Simulation summary

We ran harmonic transition-state theory on rev-vdW-DF2 on the reaction [CH3][N]1[Si]2[N]([CH3])[C]12[CH3]* → cyclo[C(CH3)(NCH3)N(CH3)Si]* on Ni/Si-terminated NiSi(010) (axes b < a < c) (remark: this method missed its lab check on barriers; further bonds break past the saddle) and found that its log10 k_fwd (s⁻¹) at 200 °C is 7.8, its log10 k_fwd (s⁻¹) at 300 °C is 8.3 and its log10 k_fwd (s⁻¹) at 400 °C is 8.7. When one impact of a neutral 25 eV H atom on freestanding 1L h-BN (incident along the normal, aimed at a point 0.1 Å from the highest B atom, on a line that passes 0.10 Å from B at the top and 1.38 Å from N at the top, slab at 0 K) is calculated with r²SCAN molecular dynamics (remark: not checked against measurements; one trajectory, not a mean), the kinetic energy E_k of H after scattering from the surface is 18.98 eV, the percentage of initial kinetic energy retained by the reflected hydrogen is 75.9 %, the angle of reflection θ_r of H relative to the normal is 25 degrees and the θ_scat of reflected H (measured from the incident direction) is 155 degrees. When interstitial Ag in ceria (CeO2) [Fm-3m] (in the growth that favours it most, with chemical potentials relative to the elements of 0 eV for Ag) is calculated with r²SCAN with HSE06 band edges (remark: a lower state may be missing; not checked against measurements), the formation energy in the +3 charge state with the Fermi level at the valence band maximum is -0.68 eV, the formation energy in the +2 charge state with the Fermi level at the valence band maximum is 0.04 eV, the formation energy in the +1 charge state with the Fermi level at the valence band maximum is 1.02 eV and the energy of defect formation with the Fermi level at the gap centre is 2.83 eV. When the nitrogen vacancy with an added oxygen atom near the interface of Si3N4 deposited on the polar faces of GaN (1.4 Å into the amorphous Si3N4 from interface 2, the N face, (000-1), of GaN against Si3N4) is calculated with r²SCAN (remark: one site in one model; not checked against measurements), the passivation reaction energy relative to O2 molecules, with the Fermi level at GaN midgap (negative if exothermic) is -4.99 eV and the passivation reaction energy (negative if exothermic) from H2O, releasing H2 (Fermi level at mid-gap of GaN) is -2.51 eV. We ran r²SCAN+rVV10 on the reaction Si-Si + HBr → Si-Br + H-Si of one molecule with one Si-Si bond in H12Si108 model of a-Si:H with 10% H (at one 2.43 Å bond picked for a low transition state, with the attacked Si bonded to 4 Si, and the leaving Si to 4 Si at angles of 94°, 104° and 126° to the bond) (remark: a learned potential made the glass; other bonds change too; some cells of the glass have a lower form) and found that its zero-point energy correction to the reaction energy (relative to the free gas and the empty glass) is 0.03 eV. When interstitial Na (Na_i) diffusion in Nb2N (niobium nitride) [No. 162] is calculated with r²SCAN, the Bader charge on Na in the most stable configuration is 0.66 e, the magnetic moment of the sodium atom in the minimum-energy configuration is 0 μB, the relaxation volume in the lowest-energy state is 11.8 Å3, the shortest Na–Nb interatomic distance in the most stable configuration is 2.31 Å and the shortest Na–N interatomic distance in the most stable configuration is 2.46 Å. When an O atom (bonded to 3 In and 1 Zn; 3.25 Å from the defect) at an O vacancy holding one H (charge +1; as H on metal; the missing O was bonded to 3 In; nearest metals In at 2.0 Å, In at 2.3 Å, In at 3.4 Å, In at 3.6 Å and In at 3.8 Å) in a-In-Zn-O (cation ratio In:Zn = 2:1) is calculated with r²SCAN (remark: such values missed their lab check; a learned potential made the glass), the C_Q(¹⁷O) is 3.39 MHz and the η_Q is 0.70. We ran transition-state theory on r²SCAN+rVV10 with RPBE's prefactor on an In adatom on Ni(100) (remark: this method missed its lab check on barriers) and found that its k_hop per path along the easiest direction (T = 25 °C) is 6.9e+06 s⁻¹, its k_hop per path along the easiest direction (T = 100 °C) is 8.5e+07 s⁻¹, its k_hop per path along the easiest direction (T = 250 °C) is 1.5e+09 s⁻¹ and its k_hop per path along the easiest direction (T = 400 °C) is 7.4e+09 s⁻¹. We ran HSE on a Cu atom occupying a Sn lattice site (Cu_Sn) in cassiterite (SnO2) (charge 0, spin 3/2, about C2v symmetry, nucleus: Sn with 6 O at 2.02 to 2.22 Å, 3.92 Å from the atom with the most spin, mean of 2 alike) (remark: the ground state is unsure; the isotropic part lacks core polarization) and found that its Fermi contact term of the ¹¹⁹Sn hyperfine interaction is 41.5 MHz and its anisotropic part (A∥ − a)/2 of the ¹¹⁹Sn hyperfine interaction is 1.59 MHz. When the etch reaction GaF3(s) + Hdmae(g) → GaF2(dmae)(g) + HF(g) (dmae = 2-dimethylaminoethoxide) of GaF3 bulk [R-3c] is calculated with HSE06-D3(BJ)//r²SCAN+rVV10 (remark: only r2SCAN+rVV10 has a lab check's verdict), the overall reaction energy per atom removed is 1.51 eV. We ran RPBE//r²SCAN+rVV10 on the reaction Al-O-H* + Hf(NMe2)4 → Al-O-Hf(NMe2)3* + HNMe2 (next cycle's ligand exchange; following O-H* + AlMe3 → O-AlMe2* + CH4 and then O-AlMe2* + H2O → O-AlMe(OH)* + CH4 and then O-AlMe(OH)* + H2O → O-Al(OH)2* + CH4; the grafted Al is bonded to one O and one OH of the surface) on α-cristobalite SiO2(101) with 4.9 single silanols per nm² (1.63 nm² cell) (remark: r2SCAN+rVV10 missed its lab check on barriers; a barrierless path may exist; a higher saddle may lie on the way; a lower path may exist; other bonds change too; the starting surface has a lower form) and found that its E_a (relative to the adsorbed state) is 0.49 eV, its ΔE‡ measured from the infinitely separated reactants is 0.01 eV and its reverse activation energy from the adsorbed products is 0.67 eV. We ran HSE06 on r²SCAN geometries on a Zn atom (bonded to 4 O; 3.91 Å from the defect) at interstitial H (charge -1; as a hydroxyl; nearest metals Zn at 2.4 Å, Ga at 2.6 Å, Zn at 2.6 Å, Ga at 2.7 Å and Zn at 2.8 Å) in a-In–Ga–Zn–O with cation ratio In:Ga:Zn = 1:1:4 (remark: such values missed their lab check; a learned potential made the glass; the structure isn't a minimum in HSE06; it may ionize in a larger cell; metals trap two of the electrons, and in HSE06 such forms are almost never as stable as charge +1; includes a lasting rearrangement of the glass) and found that its ⁶⁷Zn NQCC (C_Q) is 35.2 MHz.